## ordered SnS1.25Te0.75 (Cm)
DFT (LDA) results
DOS within ~0.4 eV of EF: 0.238 states/eV per atom

## ordered Ta0.5Nb0.5Ga3 (P4/mmm), substitutional Cd impurity at the Ga site (next to 8 Ga and 4 Ta), 1/24 substitution
DFT (PBEsol) results
DOS within ~0.4 eV of EF: 0.203 states/eV per atom

## Li2AuGa (F-43m), substitutional Si impurity at the Ga site, 1/8 substitution
vdW-DF-cx results
DOS within ~0.4 eV of EF: 0.296 states/eV per atom

## ordered Si0.5Ge0.25Sn0.25 (P3m1), substitutional In impurity at the Si site (next to 1 Ge and 3 Sn), In doping level: 12.5%
DFT (r2SCAN) results
DOS within ~0.4 eV of EF: 0.148 states/eV per atom